{"compound": "TaIrRhCo", "space_group": "P-1", "method": "SevenNet-l3i5 (machine-learned potential)", "arithmetic mean of the Voigt and Reuss shear moduli [GPa]": 81.70, "polycrystalline Young's modulus (Hill) [GPa]": 222.3, "Poisson's ratio νH in the Hill approximation": 0.361, "longitudinal wave velocity of the polycrystalline aggregate [km s⁻¹]": 4.899, "S-wave velocity of the polycrystalline material [km s⁻¹]": 2.288, "θD^el [K]": 316.5}
{"compound": "Cu₅Si", "space_group": "P6̄2m, no. 189", "system": "(101̄0) face, slab thickness = 15.2 Å", "method": "HSE12s", "remark": "doubtful: it includes the strain energy of another functional's geometry", "specific surface energy [J/m2]": 1.27}
{"compound": "A15 V₃Sn", "method": "HSE12s", "DOS within ~0.4 eV of EF [states/eV per atom]": 0.845}
{"compound": "NiNbO4", "space_group": "C2/m", "system": "(100) surface, 11.4 Å film", "method": "HSE03", "net magnetization [μ_B/atom]": 0.17}
{"compound": "MoSi₃C₄", "space_group": "Cm, no. 8", "method": "DFT-PBEsol", "formation energy from the elements [eV atom⁻¹]": 0.14}
{"compound": "Ra₂TeF₂", "space_group": "I4/mmm, no. 139", "system": "(101) face, slab thickness = 8.5 Å", "method": "LAK", "E_vac − E_VBM [eV]": 2.72}
{"compound": "SrPdAuAs₂", "space_group": "P4/nmm, no. 129", "system": "(100) face, slab thickness = 8.9 Å", "method": "DFT-PBEsol", "specific surface energy [J/m2]": 0.81}
{"compound": "Ga₂AlPAs₂", "space_group": "P3m1, no. 156", "system": "neutral Ga vacancy (site 1 of 4), supercell size: 48 atoms", "method": "DFT-PBEsol", "maximum local spin moment [μB]": 0.240}
{"compound": "SnNb2MoS8", "space_group": "P3m1", "method": "PBEsol+DMFT", "largest persistent d-electron local moment in the paramagnet [μB]": 0.274, "max. d-shell μ_inst [μB]": 1.759}
{"compound": "YHfIr₂", "space_group": "P4/mmm, no. 123", "system": "(110) face, slab thickness = 9.1 Å", "method": "hybrid DFT (HSE06)", "remark": "doubtful: it includes the strain energy of another functional's geometry", "specific surface energy [J/m2]": 1.67}
{"compound": "ordered In₀.₄Al₀.₆P₀.₄As₀.₆", "space_group": "Cm, no. 8", "system": "neutral P vacancy (next to 2 Al and 2 In), pure-element reservoirs, 30-atom supercell", "method": "PET-OMat-S (machine-learned potential)", "formation energy E_f [eV]": 2.81}
{"compound": "SrAgAuSiTe₃Se", "space_group": "P1, no. 1", "method": "DFT-PBEsol", "remark": "doubtful: two programs disagree under PBEsol", "me* [m0]": 0.92}
{"compound": "Ba2AuGa3Ge4", "space_group": "P-4m2", "system": "neutral Ga vacancy (5-fold site), 30-atom cell, from the pure elements", "method": "DFT-PBEsol", "formation energy E_f [eV]": 1.05}
{"compound": "Ru₆Al₅P", "space_group": "Immm, no. 71", "system": "(001) face, slab thickness = 12.5 Å", "method": "DFT (r2SCAN)", "mean nearest-neighbour (NN) spacing [Å]": 2.503, "separation of the film's two opposite outermost atomic planes [Å]": 10.74, "minimum interatomic distance [Å]": 2.414}
{"compound": "ordered Ga₀.₅Al₀.₅Te₀.₅S₀.₅", "space_group": "P3m1, no. 156", "method": "HSE06+D3", "a-axis length [Å]": 3.832, "length of lattice vector c [Å]": 8.342, "theoretical density [g/cm3]": 4.012, "mean nearest-neighbour (NN) spacing [Å]": 2.461, "average distance from Te to its 3 nearest neighbors [Å]": 2.603}
{"compound": "ordered BeSiP₁.₅As₀.₅", "space_group": "C2, no. 5", "method": "hybrid DFT (HSE06)", "a-axis length [Å]": 11.50, "b [Å]": 5.156, "length of lattice vector c [Å]": 5.162}
{"compound": "AuNi₃Sn₃", "space_group": "Cm, no. 8", "system": "(010) face, slab thickness = 8.0 Å", "method": "hybrid DFT (HSE06)", "remark": "doubtful: it includes the strain energy of another functional's geometry", "specific surface energy [J/m2]": 1.23}
{"compound": "ordered CdSe₀.₅Te₀.₅", "space_group": "P3m1, no. 156", "system": "neutral H interstitial defect, supercell size: 36 atoms", "method": "hybrid DFT (HSE06)", "computed width of the largest electronic gap close to EF [eV]": 1.022, "computed energy gap between occupied and unoccupied states [eV]": 0.000}
{"compound": "Y₈IrZn₂", "space_group": "C2/m, no. 12", "method": "PET-OMat-S (machine-learned potential)", "arithmetic mean of the Voigt and Reuss shear moduli [GPa]": 17.61, "polycrystalline Young's modulus (Hill) [GPa]": 47.42, "Poisson's ratio νH in the Hill approximation": 0.346, "longitudinal wave velocity of the polycrystalline aggregate [km s⁻¹]": 3.576, "S-wave velocity of the polycrystalline material [km s⁻¹]": 1.733, "θD^el [K]": 194.2}
{"compound": "Ba₅Ga₅Sn", "space_group": "P6̄m2, no. 187", "system": "neutral Ba self-interstitial, supercell size: 33 atoms", "method": "DFT-PBEsol", "DOS within ~0.4 eV of EF [states/eV per atom]": 0.403}
{"compound": "HfZr₆C₂N₅", "space_group": "Imm2, no. 44", "system": "substitutional P impurity at the N site (site 4 of 5), 1 out of 10", "method": "MS-PBEl", "DOS within ~0.4 eV of EF [states/eV per atom]": 0.279}
{"compound": "L12 TiPt₃", "system": "substitutional Zn impurity at the Ti site, 1 out of 8", "method": "optB86b-vdW", "remark": "doubtful: it includes the strain energy of another functional's geometry", "ΔE_sub [eV]": 1.12}
{"compound": "InSb₅Se₄Te₅", "space_group": "Cm, no. 8", "system": "ultrathin sheet, 1-layer slab", "method": "r2SCAN+D3(BJ)", "remark": "doubtful", "me* [m0]": 0.33}
{"compound": "NbCoSi", "space_group": "F4̄3m, no. 216", "method": "DFT (LDA)", "me* [m0]": 0.20}